Simulation summary

Formula & Symmetry & System & Method & Remark & Result \\
\hline
diamond cubic Si & Fd-3m & Bi on Si's site next to Te on Si's site, in its lowest form at each charge & DD-r²SCAN & the pair may not be bound & (+1/+3) charge transition level above the VBM 0.07 eV; ∂(ε(+3/+1) − E$_{VBM}$)/∂P -7 meV/GPa; pressure coefficient of E$_C$ − ε(+3/+1) -10 meV/GPa \\
formation of C* and O* from surface-bound CO on the (211) facet of Rh with preadsorbed C at an areal density of 5.6 nm⁻² & - & 1.07 nm² of surface per periodic cell & harmonic transition-state theory on r²SCAN+rVV10//rev-vdW-DF2 & the same calculation in rev-vdW-DF2 missed its lab check on clean surfaces' barriers; the layer has a lower arrangement that the search missed; the layer rearranges into a lower form than its reference; the slab's lower magnetic state isn't used & log10 γ (reaction probability per gas-phase collision with the surface, no blocking by the layer, 300 °C) -7.5 \\